Relaxed structures from a DFT study of SiH3Cl adsorbed on Co/Si-terminated CoSi(100) precovered with 1.9 (EtCp) per nm²

They can include metastable forms and reference structures, such as a clean host or a free molecule. Learned potentials proposed many of the starting structures, and made any amorphous part.

A slab (C21ClCo64H30Si65), relaxed in rev-vdW-DF2 with the first 64 atoms held:
181
Lattice="12.4992 0 0 0 12.4992 0 0 0 27.5" pbc="T T F"
Co 0 2.219 6
Co 6.25 2.219 6
Co 3.125 5.344 6
Co 9.374 5.344 6
Co 0 8.469 6
Co 6.25 8.469 6
Co 3.125 11.594 6
Co 9.374 11.594 6
Si 0.983 0 6.055
Si 7.232 0 6.055
Si 4.107 3.125 6.055
Si 10.357 3.125 6.055
Si 0.983 6.25 6.055
Si 7.232 6.25 6.055
Si 4.107 9.374 6.055
Si 10.357 9.374 6.055
Si 4.687 0.58 6.874
Si 10.937 0.58 6.874
Co 2.468 1.562 6.929
Co 8.718 1.562 6.929
Si 1.562 3.704 6.874
Si 7.812 3.704 6.874
Co 5.593 4.687 6.929
Co 11.842 4.687 6.929
Si 4.687 6.829 6.874
Si 10.937 6.829 6.874
Co 2.468 7.812 6.929
Co 8.718 7.812 6.929
Si 1.562 9.954 6.874
Si 7.812 9.954 6.874
Co 5.593 10.937 6.929
Co 11.842 10.937 6.929
Co 4.687 2.468 8.21
Co 10.937 2.468 8.21
Co 1.562 5.593 8.21
Co 7.812 5.593 8.21
Co 4.687 8.718 8.21
Co 10.937 8.718 8.21
Co 1.562 11.842 8.21
Co 7.812 11.842 8.21
Si 0.58 1.562 8.264
Si 6.829 1.562 8.264
Si 3.704 4.687 8.264
Si 9.954 4.687 8.264
Si 0.58 7.812 8.264
Si 6.829 7.812 8.264
Si 3.704 10.937 8.264
Si 9.954 10.937 8.264
Co 5.344 0 9.138
Co 11.594 0 9.138
Si 3.125 0.983 9.084
Si 9.374 0.983 9.084
Co 2.219 3.125 9.138
Co 8.469 3.125 9.138
Si 0 4.107 9.084
Si 6.25 4.107 9.084
Co 5.344 6.25 9.138
Co 11.594 6.25 9.138
Si 3.125 7.232 9.084
Si 9.374 7.232 9.084
Co 2.219 9.374 9.138
Co 8.469 9.374 9.138
Si 0 10.357 9.084
Si 6.25 10.357 9.084
Co 0.017 2.223 10.42
Co 6.264 2.218 10.41
Co 9.394 5.349 10.425
Co 3.132 5.355 10.423
Co 0.026 8.46 10.417
Co 6.267 8.472 10.428
Co 3.141 11.59 10.419
Co 9.393 11.59 10.422
Si 4.108 3.132 10.471
Si 10.362 3.136 10.483
Si 0.979 6.242 10.511
Si 7.241 6.253 10.484
Si 4.107 9.386 10.492
Si 10.37 9.368 10.483
Si 0.982 12.477 10.486
Si 7.243 12.489 10.477
Si 4.695 0.563 11.305
Si 10.952 0.561 11.283
Co 2.477 1.526 11.305
Co 8.711 1.574 11.33
Si 1.576 3.68 11.303
Si 7.818 3.702 11.312
Co 5.598 4.678 11.292
Si 4.694 6.817 11.303
Si 10.978 6.808 11.319
Co 8.733 7.822 11.323
Si 1.574 9.914 11.347
Si 7.829 9.933 11.328
Co 5.596 10.94 11.335
Co 11.853 10.896 11.319
Co 11.845 4.666 11.378
Co 2.47 7.795 11.359
Co 4.735 2.491 12.563
Co 10.95 2.461 12.571
Co 1.577 5.546 12.62
Co 7.847 5.589 12.607
Co 4.74 8.733 12.588
Co 11.005 8.724 12.593
Co 1.583 11.809 12.58
Co 7.85 11.821 12.587
Si 6.839 1.516 12.728
Si 0.589 1.534 12.828
Si 9.953 4.617 12.826
Si 6.858 7.793 12.79
Si 9.971 10.863 12.827
Si 3.727 4.662 12.858
Si 0.596 7.762 12.884
Si 3.73 10.906 12.886
Si 3.208 0.889 13.419
Si 9.462 0.874 13.426
Co 2.273 3 13.408
Si 6.282 4.081 13.438
Co 5.346 6.204 13.442
Si 9.471 7.161 13.391
Co 11.557 12.457 13.383
Si 3.233 7.139 13.464
Co 2.291 9.237 13.545
Si 6.3 10.321 13.487
Co 5.362 12.462 13.507
Co 8.43 2.963 13.618
Si 0.089 3.951 13.563
Co 11.547 6.171 13.563
Co 8.475 9.25 13.626
Si 0.042 10.312 13.591
H 8.935 3.444 14.988
H 5.799 7.063 15.166
H 11.887 0.267 15.333
H 2.305 3.084 15.268
C 11.246 5.182 15.431
C 12.142 3.981 15.508
C 1.455 9.156 15.454
Cl 5.858 0.836 15.637
Si 7.695 2.237 15.586
H 10.17 5.1 15.591
C 2.627 9.93 15.637
C 0.282 10.084 15.576
H 1.367 8.103 15.688
C 8.401 8.5 15.66
C 8.881 9.855 15.668
H 9.928 10.147 15.672
H 11.722 3.013 15.806
C 12.028 6.308 15.789
H 9.042 7.634 15.836
H 3.621 9.523 15.821
H 11.623 7.289 16.038
H 11.867 9.706 16.05
C 2.221 11.277 15.998
C 0.852 11.364 16.024
C 0.897 4.464 16.108
H 3.671 5.067 16.066
C 7.024 8.528 16.12
C 0.834 5.831 16.209
H 7.654 5.772 16.194
C 6.155 7.352 16.235
C 7.823 10.677 16.173
H 2.911 12.099 16.203
C 0.022 0.079 16.255
H 0.668 0.967 16.338
C 2.088 3.595 16.279
H 7.888 11.75 16.323
H 8.577 1.352 16.42
C 6.698 9.878 16.409
H 7.071 3.188 16.557
H 1.657 6.457 16.553
H 4.186 3.536 16.811
C 3.365 4.266 16.757
C 6.817 6.108 16.826
H 5.221 7.605 16.764
H 5.729 10.232 16.76
H 1.845 2.719 16.908
H 6.101 5.278 16.883
H 10.874 11.636 17.345
C 11.564 12.487 17.447
H 10.956 0.901 17.531
H 3.227 4.705 17.757
H 7.203 6.31 17.837
H 12.126 12.357 18.383

A slab (C21ClCo64H30Si65), relaxed in rev-vdW-DF2 with the first 64 atoms held:
181
Lattice="12.4992 0 0 0 12.4992 0 0 0 27.5" pbc="T T F"
Co 0 2.219 6
Co 6.25 2.219 6
Co 3.125 5.344 6
Co 9.374 5.344 6
Co 0 8.469 6
Co 6.25 8.469 6
Co 3.125 11.594 6
Co 9.374 11.594 6
Si 0.983 0 6.055
Si 7.232 0 6.055
Si 4.107 3.125 6.055
Si 10.357 3.125 6.055
Si 0.983 6.25 6.055
Si 7.232 6.25 6.055
Si 4.107 9.374 6.055
Si 10.357 9.374 6.055
Si 4.687 0.58 6.874
Si 10.937 0.58 6.874
Co 2.468 1.562 6.929
Co 8.718 1.562 6.929
Si 1.562 3.704 6.874
Si 7.812 3.704 6.874
Co 5.593 4.687 6.929
Co 11.842 4.687 6.929
Si 4.687 6.829 6.874
Si 10.937 6.829 6.874
Co 2.468 7.812 6.929
Co 8.718 7.812 6.929
Si 1.562 9.954 6.874
Si 7.812 9.954 6.874
Co 5.593 10.937 6.929
Co 11.842 10.937 6.929
Co 4.687 2.468 8.21
Co 10.937 2.468 8.21
Co 1.562 5.593 8.21
Co 7.812 5.593 8.21
Co 4.687 8.718 8.21
Co 10.937 8.718 8.21
Co 1.562 11.842 8.21
Co 7.812 11.842 8.21
Si 0.58 1.562 8.264
Si 6.829 1.562 8.264
Si 3.704 4.687 8.264
Si 9.954 4.687 8.264
Si 0.58 7.812 8.264
Si 6.829 7.812 8.264
Si 3.704 10.937 8.264
Si 9.954 10.937 8.264
Co 5.344 0 9.138
Co 11.594 0 9.138
Si 3.125 0.983 9.084
Si 9.374 0.983 9.084
Co 2.219 3.125 9.138
Co 8.469 3.125 9.138
Si 0 4.107 9.084
Si 6.25 4.107 9.084
Co 5.344 6.25 9.138
Co 11.594 6.25 9.138
Si 3.125 7.232 9.084
Si 9.374 7.232 9.084
Co 2.219 9.374 9.138
Co 8.469 9.374 9.138
Si 0 10.357 9.084
Si 6.25 10.357 9.084
Co 0.024 2.226 10.426
Co 6.258 2.227 10.411
Co 3.144 5.348 10.42
Co 9.392 5.342 10.417
Co 0.011 8.461 10.418
Co 6.262 8.465 10.423
Co 3.142 11.605 10.422
Co 9.403 11.6 10.413
Si 0.993 0.009 10.493
Si 7.243 -0.001 10.468
Si 4.104 3.123 10.491
Si 10.369 3.128 10.491
Si 0.984 6.257 10.482
Si 7.232 6.255 10.487
Si 4.105 9.365 10.497
Si 10.356 9.355 10.489
Si 4.695 0.555 11.326
Si 10.964 0.566 11.298
Co 8.732 1.57 11.336
Si 1.594 3.687 11.315
Si 7.83 3.691 11.295
Co 5.591 4.689 11.329
Co 11.848 4.684 11.332
Si 4.694 6.804 11.345
Si 10.946 6.794 11.344
Co 2.465 7.787 11.327
Co 8.714 7.771 11.336
Si 1.566 9.946 11.29
Si 7.822 9.935 11.288
Co 5.597 10.923 11.32
Co 11.853 10.904 11.297
Co 2.486 1.545 11.378
Co 4.703 2.458 12.594
Co 10.99 2.466 12.611
Co 1.606 5.608 12.577
Co 7.851 5.555 12.581
Co 4.694 8.687 12.592
Co 10.942 8.678 12.587
Co 1.611 11.857 12.588
Co 7.88 11.859 12.554
Si 6.833 1.527 12.711
Si 0.622 1.528 12.85
Si 9.957 4.64 12.841
Si 3.7 4.674 12.83
Si 9.989 10.896 12.825
Si 0.579 7.766 12.878
Si 6.831 7.754 12.868
Si 3.751 10.929 12.869
Si 9.489 0.88 13.45
Si 0.113 4.031 13.423
Si 6.301 4.011 13.417
Co 8.435 9.35 13.385
Co 2.187 9.361 13.378
Si 0.076 10.287 13.431
Si 6.334 10.271 13.423
Co 11.598 12.423 13.412
Co 5.445 12.412 13.475
Si 3.242 0.856 13.627
Co 8.447 2.964 13.612
Co 2.211 3.067 13.555
Co 5.392 6.09 13.566
Co 11.633 6.076 13.565
Si 3.135 7.206 13.584
Si 9.384 7.179 13.578
H 8.854 3.552 14.974
H 8.703 9.553 15.349
C 10.705 5.922 15.443
H 2.501 9.626 15.398
C 2.939 2.476 15.475
C 4.459 5.96 15.452
C 9.574 6.911 15.547
Cl 6.244 0.47 15.629
C 2.872 0.979 15.564
Si 7.602 2.328 15.562
H 3.88 3.006 15.608
C 3.339 6.954 15.559
H 11.273 2.474 15.698
C 1.647 2.989 15.74
H 4.313 4.909 15.694
H 10.557 4.865 15.671
C 11.909 6.642 15.658
C 5.673 6.666 15.654
H 0.368 6.181 15.895
H 6.623 6.187 15.889
C 1.496 0.704 15.99
H 1.446 4.021 16.031
H 2.395 6.639 16.02
H 8.633 6.583 16.004
C 5.339 8.037 16.005
C 11.56 8.009 16.014
C 3.979 8.204 16.013
C 10.2 8.167 16.007
H 11.176 12.492 16.031
H 3.681 0.469 16.101
C 0.777 1.864 16.102
H 1.108 12.197 16.143
H 6.588 3.261 16.177
H 6.065 8.826 16.199
H 12.281 8.804 16.211
C 9.432 9.428 16.21
H 3.901 10.333 16.234
H 10.1 10.302 16.153
C 3.221 9.464 16.255
C 11.849 2.002 16.522
H 8.432 1.855 16.711
C 11.203 0.674 16.903
H 10.168 0.813 17.242
H 11.79 2.714 17.367
C 8.609 9.468 17.502
H 7.985 10.374 17.538
H 1.719 8.591 17.587
H 7.951 8.591 17.588
C 2.403 9.451 17.552
H 11.765 0.171 17.705
H 1.805 10.37 17.652
H 3.072 9.383 18.423
H 9.277 9.473 18.376

A slab (C21ClCo64H30Si65), relaxed in rev-vdW-DF2 with the first 64 atoms held:
181
Lattice="12.4992 0 0 0 12.4992 0 0 0 27.5" pbc="T T F"
Co 0 2.219 6
Co 6.25 2.219 6
Co 3.125 5.344 6
Co 9.374 5.344 6
Co 0 8.469 6
Co 6.25 8.469 6
Co 3.125 11.594 6
Co 9.374 11.594 6
Si 0.983 0 6.055
Si 7.232 0 6.055
Si 4.107 3.125 6.055
Si 10.357 3.125 6.055
Si 0.983 6.25 6.055
Si 7.232 6.25 6.055
Si 4.107 9.374 6.055
Si 10.357 9.374 6.055
Si 4.687 0.58 6.874
Si 10.937 0.58 6.874
Co 2.468 1.562 6.929
Co 8.718 1.562 6.929
Si 1.562 3.704 6.874
Si 7.812 3.704 6.874
Co 5.593 4.687 6.929
Co 11.842 4.687 6.929
Si 4.687 6.829 6.874
Si 10.937 6.829 6.874
Co 2.468 7.812 6.929
Co 8.718 7.812 6.929
Si 1.562 9.954 6.874
Si 7.812 9.954 6.874
Co 5.593 10.937 6.929
Co 11.842 10.937 6.929
Co 4.687 2.468 8.21
Co 10.937 2.468 8.21
Co 1.562 5.593 8.21
Co 7.812 5.593 8.21
Co 4.687 8.718 8.21
Co 10.937 8.718 8.21
Co 1.562 11.842 8.21
Co 7.812 11.842 8.21
Si 0.58 1.562 8.264
Si 6.829 1.562 8.264
Si 3.704 4.687 8.264
Si 9.954 4.687 8.264
Si 0.58 7.812 8.264
Si 6.829 7.812 8.264
Si 3.704 10.937 8.264
Si 9.954 10.937 8.264
Co 5.344 0 9.138
Co 11.594 0 9.138
Si 3.125 0.983 9.084
Si 9.374 0.983 9.084
Co 2.219 3.125 9.138
Co 8.469 3.125 9.138
Si 0 4.107 9.084
Si 6.25 4.107 9.084
Co 5.344 6.25 9.138
Co 11.594 6.25 9.138
Si 3.125 7.232 9.084
Si 9.374 7.232 9.084
Co 2.219 9.374 9.138
Co 8.469 9.374 9.138
Si 0 10.357 9.084
Si 6.25 10.357 9.084
Co 0.016 2.222 10.423
Co 6.261 2.214 10.406
Co 3.132 5.34 10.419
Co 9.392 5.351 10.42
Co 0.027 8.482 10.424
Co 6.269 8.48 10.423
Co 3.139 11.594 10.425
Co 9.397 11.598 10.414
Si 4.106 3.124 10.473
Si 10.364 3.135 10.481
Si 0.976 6.238 10.502
Si 7.238 6.255 10.481
Si 4.112 9.386 10.5
Si 10.367 9.381 10.478
Si 0.978 12.483 10.506
Si 7.239 12.479 10.484
Si 4.701 0.558 11.314
Si 10.961 0.559 11.31
Co 2.475 1.521 11.321
Co 8.707 1.578 11.318
Si 1.569 3.672 11.306
Si 7.819 3.706 11.303
Co 5.603 4.672 11.286
Si 4.693 6.814 11.291
Si 10.973 6.808 11.317
Co 2.476 7.773 11.315
Co 8.726 7.805 11.318
Si 1.581 9.928 11.318
Si 7.824 9.927 11.334
Co 11.845 4.666 11.371
Co 5.599 10.926 11.37
Co 11.852 10.916 11.379
Co 4.739 2.5 12.569
Co 10.946 2.463 12.57
Co 1.572 5.548 12.606
Co 7.85 5.593 12.596
Co 4.745 8.708 12.585
Co 10.992 8.724 12.562
Co 1.59 11.811 12.618
Co 7.841 11.806 12.592
Si 6.846 1.526 12.728
Si 9.959 4.628 12.825
Si 3.717 4.663 12.836
Si 6.854 7.807 12.821
Si 9.97 10.875 12.809
Si 0.573 1.524 12.863
Si 0.596 7.776 12.89
Si 3.754 10.92 12.897
Si 3.229 0.909 13.435
Si 9.426 0.89 13.4
Co 2.265 3.005 13.41
Si 6.293 4.082 13.43
Co 5.336 6.193 13.409
Si 3.213 7.154 13.438
Si 9.476 7.17 13.408
Co 2.279 9.278 13.407
Co 11.562 6.18 13.534
Co 8.524 9.254 13.539
Co 5.379 12.479 13.497
Co 11.54 12.451 13.525
Co 8.442 2.986 13.606
Si 0.081 3.958 13.585
Si 0.112 10.224 13.612
Si 6.29 10.268 13.667
H 8.97 3.498 14.954
H 2.334 3.154 15.259
C 11.315 5.319 15.442
H 2.502 9.868 15.389
C 7.991 9.889 15.432
C 11.231 11.557 15.402
C 12.207 4.118 15.549
C 11.917 0.273 15.648
Si 7.758 2.262 15.591
C 8.52 8.578 15.628
C 6.497 9.823 15.618
C 12.213 10.438 15.569
H 8.513 10.819 15.644
H 10.171 11.418 15.588
Cl 6.029 0.754 15.66
H 10.248 5.259 15.66
C 12.13 6.456 15.675
H 11.421 1.218 15.865
H 11.752 7.453 15.895
H 9.551 8.387 15.928
H 11.798 3.185 15.952
H 3.821 5.051 15.96
C 7.405 7.719 16.017
C 6.238 8.432 16.046
H 4.1 8.465 16.042
H 11.872 9.493 16.009
C 0.993 4.623 16.059
C 0.958 5.998 16.054
C 0.923 11.078 16.112
C 0.764 12.441 16.078
H 7.495 6.654 16.24
H 4.806 6.858 16.174
H 6.039 10.63 16.202
H 1.532 0.675 16.32
C 2.146 3.71 16.254
H 1.798 6.658 16.277
H 3.598 11.951 16.26
C 2.165 10.322 16.384
H 8.681 1.449 16.454
H 7.085 3.229 16.52
C 4.918 7.901 16.514
C 3.458 4.326 16.704
H 4.233 3.555 16.823
H 1.854 2.871 16.911
H 1.951 9.44 17.015
C 3.293 11.161 16.962
H 4.176 10.552 17.185
H 3.337 4.848 17.666
H 2.972 11.643 17.899
C 4.782 7.933 18.045
H 3.782 7.594 18.357
H 4.938 8.946 18.446
H 5.529 7.275 18.512

A slab (C21ClCo64H30Si65), relaxed in rev-vdW-DF2 with the first 64 atoms held:
181
Lattice="12.4992 0 0 0 12.4992 0 0 0 27.5" pbc="T T F"
Co 0 2.219 6
Co 6.25 2.219 6
Co 3.125 5.344 6
Co 9.374 5.344 6
Co 0 8.469 6
Co 6.25 8.469 6
Co 3.125 11.594 6
Co 9.374 11.594 6
Si 0.983 0 6.055
Si 7.232 0 6.055
Si 4.107 3.125 6.055
Si 10.357 3.125 6.055
Si 0.983 6.25 6.055
Si 7.232 6.25 6.055
Si 4.107 9.374 6.055
Si 10.357 9.374 6.055
Si 4.687 0.58 6.874
Si 10.937 0.58 6.874
Co 2.468 1.562 6.929
Co 8.718 1.562 6.929
Si 1.562 3.704 6.874
Si 7.812 3.704 6.874
Co 5.593 4.687 6.929
Co 11.842 4.687 6.929
Si 4.687 6.829 6.874
Si 10.937 6.829 6.874
Co 2.468 7.812 6.929
Co 8.718 7.812 6.929
Si 1.562 9.954 6.874
Si 7.812 9.954 6.874
Co 5.593 10.937 6.929
Co 11.842 10.937 6.929
Co 4.687 2.468 8.21
Co 10.937 2.468 8.21
Co 1.562 5.593 8.21
Co 7.812 5.593 8.21
Co 4.687 8.718 8.21
Co 10.937 8.718 8.21
Co 1.562 11.842 8.21
Co 7.812 11.842 8.21
Si 0.58 1.562 8.264
Si 6.829 1.562 8.264
Si 3.704 4.687 8.264
Si 9.954 4.687 8.264
Si 0.58 7.812 8.264
Si 6.829 7.812 8.264
Si 3.704 10.937 8.264
Si 9.954 10.937 8.264
Co 5.344 0 9.138
Co 11.594 0 9.138
Si 3.125 0.983 9.084
Si 9.374 0.983 9.084
Co 2.219 3.125 9.138
Co 8.469 3.125 9.138
Si 0 4.107 9.084
Si 6.25 4.107 9.084
Co 5.344 6.25 9.138
Co 11.594 6.25 9.138
Si 3.125 7.232 9.084
Si 9.374 7.232 9.084
Co 2.219 9.374 9.138
Co 8.469 9.374 9.138
Si 0 10.357 9.084
Si 6.25 10.357 9.084
Co 0.013 2.226 10.426
Co 6.259 2.212 10.418
Co 3.142 5.342 10.419
Co 9.39 5.356 10.419
Co 0.009 8.471 10.417
Co 6.276 8.479 10.427
Co 3.143 11.594 10.417
Co 9.396 11.597 10.418
Si 0.982 0.003 10.484
Si 7.234 0.01 10.479
Si 4.106 3.104 10.496
Si 10.355 3.117 10.495
Si 0.989 6.247 10.477
Si 7.242 6.258 10.494
Si 4.119 9.377 10.483
Si 10.356 9.371 10.499
Si 4.696 0.544 11.35
Si 10.945 0.553 11.349
Co 2.466 1.521 11.329
Co 8.717 1.538 11.324
Si 1.579 3.689 11.291
Si 7.811 3.692 11.288
Co 5.604 4.652 11.302
Co 11.837 4.691 11.338
Si 4.718 6.813 11.29
Si 10.945 6.812 11.322
Co 2.495 7.789 11.306
Si 1.593 9.929 11.305
Si 7.847 9.943 11.311
Co 5.593 10.934 11.329
Co 11.842 10.936 11.326
Co 8.733 7.796 11.38
Co 4.695 2.429 12.599
Co 10.946 2.444 12.591
Co 1.613 5.606 12.585
Co 7.862 5.604 12.587
Co 4.751 8.728 12.6
Co 10.94 8.683 12.61
Co 1.607 11.825 12.578
Co 7.864 11.868 12.568
Si 0.572 7.771 12.744
Si 3.742 4.642 12.844
Si 9.99 4.676 12.835
Si 9.96 10.931 12.827
Si 0.584 1.497 12.868
Si 6.835 1.523 12.885
Si 6.874 7.791 12.851
Si 3.703 10.883 12.857
Co 2.192 3.091 13.386
Co 8.44 3.112 13.375
Si 0.092 3.987 13.417
Si 6.328 4.036 13.438
Co 5.36 6.177 13.399
Si 3.266 7.13 13.408
Si 0.077 10.256 13.398
Si 6.372 10.298 13.412
Co 2.194 9.206 13.473
Co 8.471 9.341 13.545
Si 3.134 0.923 13.576
Si 9.389 0.963 13.584
Co 11.7 6.14 13.578
Si 9.44 7.104 13.645
Co 5.393 12.335 13.563
Co 11.646 12.333 13.568
H 11.321 5.555 14.936
H 2.514 3.296 15.346
H 8.813 3.395 15.399
C 9.207 8.714 15.444
C 4.429 12.103 15.414
C 10.695 12.187 15.445
C 3.282 0.566 15.532
Si 0.12 6.795 15.505
C 9.584 0.693 15.558
C 8.975 7.231 15.558
H 5.072 9.103 15.588
H 10.199 9.143 15.577
H 4.292 11.043 15.623
C 5.616 0.342 15.669
C 11.913 0.379 15.664
Cl 1.536 8.636 15.693
C 7.98 9.376 15.689
H 10.536 11.134 15.673
H 2.335 0.203 15.948
H 0.356 12.387 15.902
H 6.58 12.392 15.909
H 8.633 0.381 16.007
C 11.59 1.748 16.036
C 10.232 1.928 16.038
C 7.566 7.125 15.98
H 7.899 10.427 15.976
C 5.234 1.685 16.074
C 3.868 1.806 16.066
H 4.56 4.543 16.088
H 9.7 6.654 16.147
C 6.994 8.364 16.083
H 1.07 5.844 16.166
H 7.067 6.174 16.168
H 5.939 2.48 16.317
H 12.327 2.524 16.251
C 3.042 3.015 16.317
C 9.479 3.19 16.288
H 10.172 4.046 16.336
H 4.643 6.791 16.309
C 5.604 8.719 16.487
H 11.743 7.325 16.602
C 3.799 4.23 16.821
H 2.202 2.763 16.99
H 3.119 5.077 16.985
C 4.8 7.568 17.072
H 5.645 9.57 17.192
H 3.809 7.906 17.405
H 7.904 2.294 17.515
C 8.591 3.152 17.537
H 7.99 4.071 17.62
H 4.311 4.009 17.771
H 5.32 7.108 17.926
H 9.208 3.063 18.444

A slab (C21ClCo64H30Si65), relaxed in rev-vdW-DF2 with the first 64 atoms held:
181
Lattice="12.4992 0 0 0 12.4992 0 0 0 27.5" pbc="T T F"
Co 0 2.219 6
Co 6.25 2.219 6
Co 3.125 5.344 6
Co 9.374 5.344 6
Co 0 8.469 6
Co 6.25 8.469 6
Co 3.125 11.594 6
Co 9.374 11.594 6
Si 0.983 0 6.055
Si 7.232 0 6.055
Si 4.107 3.125 6.055
Si 10.357 3.125 6.055
Si 0.983 6.25 6.055
Si 7.232 6.25 6.055
Si 4.107 9.374 6.055
Si 10.357 9.374 6.055
Si 4.687 0.58 6.874
Si 10.937 0.58 6.874
Co 2.468 1.562 6.929
Co 8.718 1.562 6.929
Si 1.562 3.704 6.874
Si 7.812 3.704 6.874
Co 5.593 4.687 6.929
Co 11.842 4.687 6.929
Si 4.687 6.829 6.874
Si 10.937 6.829 6.874
Co 2.468 7.812 6.929
Co 8.718 7.812 6.929
Si 1.562 9.954 6.874
Si 7.812 9.954 6.874
Co 5.593 10.937 6.929
Co 11.842 10.937 6.929
Co 4.687 2.468 8.21
Co 10.937 2.468 8.21
Co 1.562 5.593 8.21
Co 7.812 5.593 8.21
Co 4.687 8.718 8.21
Co 10.937 8.718 8.21
Co 1.562 11.842 8.21
Co 7.812 11.842 8.21
Si 0.58 1.562 8.264
Si 6.829 1.562 8.264
Si 3.704 4.687 8.264
Si 9.954 4.687 8.264
Si 0.58 7.812 8.264
Si 6.829 7.812 8.264
Si 3.704 10.937 8.264
Si 9.954 10.937 8.264
Co 5.344 0 9.138
Co 11.594 0 9.138
Si 3.125 0.983 9.084
Si 9.374 0.983 9.084
Co 2.219 3.125 9.138
Co 8.469 3.125 9.138
Si 0 4.107 9.084
Si 6.25 4.107 9.084
Co 5.344 6.25 9.138
Co 11.594 6.25 9.138
Si 3.125 7.232 9.084
Si 9.374 7.232 9.084
Co 2.219 9.374 9.138
Co 8.469 9.374 9.138
Si 0 10.357 9.084
Si 6.25 10.357 9.084
Co 0.02 2.235 10.426
Co 6.259 2.232 10.423
Co 3.153 5.345 10.422
Co 9.395 5.348 10.42
Co 0.01 8.46 10.418
Co 6.262 8.462 10.419
Co 3.139 11.606 10.423
Co 9.388 11.591 10.417
Si 0.984 0.01 10.484
Si 7.234 0.003 10.482
Si 4.108 3.124 10.508
Si 10.365 3.131 10.494
Si 0.991 6.253 10.484
Si 7.232 6.251 10.493
Si 4.104 9.358 10.483
Si 10.354 9.356 10.489
Si 4.705 0.562 11.303
Si 10.946 0.574 11.294
Co 8.738 1.533 11.297
Si 1.604 3.69 11.331
Si 7.828 3.688 11.297
Co 11.86 4.689 11.339
Si 4.699 6.796 11.349
Si 10.952 6.803 11.346
Co 2.468 7.786 11.323
Co 8.72 7.778 11.328
Si 1.559 9.945 11.286
Si 7.819 9.944 11.285
Co 5.601 10.903 11.299
Co 11.846 10.908 11.291
Co 2.477 1.548 11.371
Co 5.604 4.675 11.362
Co 4.707 2.433 12.619
Co 10.996 2.491 12.614
Co 1.632 5.615 12.583
Co 7.877 5.594 12.594
Co 4.698 8.696 12.577
Co 10.946 8.693 12.591
Co 1.589 11.86 12.575
Co 7.868 11.873 12.586
Si 0.614 1.54 12.82
Si 6.856 1.537 12.848
Si 9.989 4.685 12.839
Si 3.722 10.92 12.816
Si 9.987 10.914 12.823
Si 3.726 4.652 12.867
Si 0.586 7.779 12.866
Si 6.838 7.773 12.857
Si 9.478 0.935 13.447
Co 8.48 3.057 13.393
Si 0.126 4.053 13.439
Co 2.183 9.363 13.372
Co 8.445 9.361 13.373
Si 0.069 10.299 13.428
Si 6.34 10.273 13.422
Co 5.4 12.386 13.398
Co 11.587 12.441 13.391
Si 6.372 4.013 13.472
Si 3.228 0.834 13.57
Co 2.214 3.055 13.57
Co 5.407 6.111 13.553
Co 11.66 6.108 13.569
Si 3.151 7.216 13.573
Si 9.398 7.203 13.588
H 5.464 0.023 15.28
H 8.839 9.623 15.324
C 1.871 2.035 15.427
C 10.719 5.919 15.44
C 4.496 6.03 15.444
H 2.444 9.621 15.379
C 2.785 0.852 15.52
H 0.792 1.934 15.546
C 5.694 6.757 15.646
C 9.582 6.898 15.556
C 3.358 6.999 15.554
H 10.579 4.859 15.653
H 4.367 4.977 15.651
C 11.916 6.648 15.665
C 2.628 3.177 15.79
H 2.376 12.375 15.806
H 0.379 6.19 15.897
H 6.658 6.3 15.864
H 2.204 4.151 16.032
H 8.641 6.554 16.001
H 2.417 6.667 16.009
C 5.335 8.12 16
C 3.971 8.26 16.003
H 10.9 10.907 15.984
C 4.024 1.356 16.128
H 6.791 2.02 16.094
C 11.556 8.004 16.051
C 10.192 8.144 16.057
C 3.937 2.723 16.224
H 6.05 8.921 16.198
C 3.181 9.503 16.228
H 3.835 10.387 16.173
C 5.235 0.511 16.297
H 12.274 8.794 16.27
C 9.385 9.374 16.291
H 4.75 3.365 16.562
C 10.154 10.608 16.739
H 7.336 0.505 16.841
C 6.495 1.212 16.782
Cl 10.757 2.232 16.83
H 9.477 11.462 16.887
H 5.011 12.127 16.921
H 8.559 9.149 16.991
C 2.377 9.507 17.534
H 1.727 8.623 17.605
H 1.742 10.404 17.604
H 10.682 10.421 17.687
H 6.343 1.648 17.781
H 0.141 4.24 17.753
Si 12.057 2.973 18.27
H 3.054 9.495 18.401
H 0.617 1.958 18.508
H 11.278 3.226 19.51
